First-principles data

Within RPBE on r2SCAN geometries, Zn on Ru's site in amorphous Ru46W28N26 (mean over sites) (remark: not checked against measurements; a learned potential made the glass; only 1 site gave a value; sites were chosen for an easy hop of the host's atom) is found to have a migration barrier into a neighboring Ru vacancy of 0.16 eV and an E_a(vacancy hop) − E_a(Ru self-hop), from barrier difference minus vacancy binding of -0.58 eV.